DFT results

crystal	space group	method	result
Zn3Ga2Cr12S24	I-4m2	r²SCAN	barycentre of the filled part of the Cr 3d band referenced to the valence band edge E$_v$ -2.25 eV; 3p orbital population per S atom (occupied states) 4.7; barycentre of the filled part of the S 3p band referenced to the valence band edge E$_v$ -3.15 eV
ordered K$_{0.5}$Na$_{0.5}$PbCl$_3$	R3, no. 146	r2SCAN+rVV10	barycentre of the filled part of the Cl 3p band referenced to the valence band edge E$_v$ -2.02 eV
PbHg$_3$Br$_8$	C2/m, no. 12	r2SCAN+rVV10	barycentre of the filled part of the Br 4p band referenced to the valence band edge E$_v$ -1.97 eV
Tl2Hg3Te4	C2/c	r2SCAN+rVV10	barycentre of the filled part of the Te 5s band referenced to the valence band edge E$_v$ -10.85 eV; 5p orbital population per Te atom (occupied states) 4.6; barycentre of the filled part of the Te 5p band referenced to the valence band edge E$_v$ -2.06 eV
CsInBr$_4$	Pnma, no. 62	r2SCAN+rVV10	barycentre of the filled part of the Br 4p band referenced to the valence band edge E$_v$ -0.99 eV
K$_2$NaInBr$_6$	P2$_1$/c, no. 14	r2SCAN+rVV10	barycentre of the filled part of the Br 4p band referenced to the valence band edge E$_v$ -0.90 eV
CsBiSnSe$_4$	P2$_1$/m, no. 11	r2SCAN+rVV10	barycentre of the filled part of the Sn 5s band referenced to the valence band edge E$_v$ -7.91 eV; 5p orbital population per Sn atom (occupied states) 2.1; 4p orbital population per Se atom (occupied states) 4.6; barycentre of the filled part of the Se 4p band referenced to the valence band edge E$_v$ -1.75 eV
Sn$_2$VBr$_6$	P2$_1$/c, no. 14	r2SCAN+U+rVV10	barycentre of the filled part of the Br 4p band referenced to the valence band edge E$_v$ -2.97 eV
AgAlTeS	Cc, no. 9	r2SCAN+rVV10	barycentre of the filled part of the Te 5p band referenced to the valence band edge E$_v$ -2.33 eV; 3p orbital population per S atom (occupied states) 4.8; barycentre of the filled part of the S 3p band referenced to the valence band edge E$_v$ -3.66 eV
In$_5$As$_3$Se$_3$	Pmm2, no. 25	r2SCAN+rVV10	barycentre of the filled part of the As 4p band referenced to the valence band edge E$_v$ -2.77 eV; 4p orbital population per Se atom (occupied states) 4.5; barycentre of the filled part of the Se 4p band referenced to the valence band edge E$_v$ -2.48 eV
Rb$_5$SbS$_4$Br$_2$	Amm2, no. 38	r2SCAN+rVV10	barycentre of the filled part of the S 3p band referenced to the valence band edge E$_v$ -1.07 eV; 4p orbital population per Br atom (occupied states) 5.8; barycentre of the filled part of the Br 4p band referenced to the valence band edge E$_v$ -1.51 eV
NaCuUTe$_3$	Cmcm, no. 63	r2SCAN+rVV10	barycentre of the filled part of the Te 5s band referenced to the valence band edge E$_v$ -10.73 eV; 5p orbital population per Te atom (occupied states) 4.5; barycentre of the filled part of the Te 5p band referenced to the valence band edge E$_v$ -2.32 eV
lithium thallium silver chloride (LiTlAgCl5)	C2/c, no. 15	r2SCAN+rVV10	barycentre of the filled part of the Cl 3p band referenced to the valence band edge E$_v$ -2.40 eV
Cs$_2$KGdBr$_6$	Fm-3m, no. 225	r2SCAN+rVV10	barycentre of the filled part of the Gd 4f band referenced to the valence band edge E$_v$ -3.33 eV; 4p orbital population per Br atom (occupied states) 5.6; barycentre of the filled part of the Br 4p band referenced to the valence band edge E$_v$ -0.93 eV
Ga$_4$GeSb$_2$Se	I-42m, no. 121	r2SCAN+rVV10	barycentre of the filled part of the Ge 4p band referenced to the valence band edge E$_v$ -2.77 eV; 5s orbital population per Sb atom (occupied states) 1.4; barycentre of the filled part of the Sb 5s band referenced to the valence band edge E$_v$ -9.54 eV; 5p orbital population per Sb atom (occupied states) 3.4; barycentre of the filled part of the Sb 5p band referenced to the valence band edge E$_v$ -2.85 eV; 4p orbital population per Se atom (occupied states) 4.3
CsTl$_2$In$_3$I$_6$	C2/m, no. 12	r2SCAN+rVV10	barycentre of the filled part of the In 5s band referenced to the valence band edge E$_v$ -3.07 eV; 5p orbital population per In atom (occupied states) 1.0; 5p orbital population per I atom (occupied states) 5.3; barycentre of the filled part of the I 5p band referenced to the valence band edge E$_v$ -2.20 eV
Tl$_5$Se$_2$Cl	P4/ncc, no. 130	r2SCAN+rVV10	barycentre of the filled part of the Cl 3p band referenced to the valence band edge E$_v$ -3.82 eV
RbMoH$_2$Cl$_8$	P-1, no. 2	r2SCAN+U+rVV10	barycentre of the filled part of the Cl 3p band referenced to the valence band edge E$_v$ -2.10 eV
Tl$_4$Nd$_3$TmS$_8$	R-3m, no. 166	r2SCAN+rVV10	barycentre of the filled part of the S 3p band referenced to the valence band edge E$_v$ -2.49 eV
ThCr2Si2-type TlCo2Se2	I4/mmm	r²SCAN	barycentre of the filled part of the Se 4p band referenced to the valence band edge E$_v$ -4.09 eV
Ba3SnS4	Pm-3m	r2SCAN+rVV10	barycentre of the filled part of the S 3p band referenced to the valence band edge E$_v$ -1.87 eV
AgSbBr$_4$	C2/c, no. 15	r2SCAN+rVV10	barycentre of the filled part of the Br 4p band referenced to the valence band edge E$_v$ -2.62 eV
Rb4La3BiS8	R-3m	r2SCAN+rVV10	barycentre of the filled part of the Bi 6s band referenced to the valence band edge E$_v$ -9.35 eV; 6p orbital population per Bi atom (occupied states) 2.1; 3p orbital population per S atom (occupied states) 4.9; barycentre of the filled part of the S 3p band referenced to the valence band edge E$_v$ -1.14 eV
Rb$_2$In$_2$Sb$_3$	P2$_1$/c, no. 14	r2SCAN+rVV10	barycentre of the filled part of the Sb 5s band referenced to the valence band edge E$_v$ -8.55 eV; 5p orbital population per Sb atom (occupied states) 3.8; barycentre of the filled part of the Sb 5p band referenced to the valence band edge E$_v$ -1.76 eV